DFT results

Within r²SCANh, O27 Pd1 Zn26 (I4/mmm, No. 139) is found to have a calculated band gap of 1.4 eV.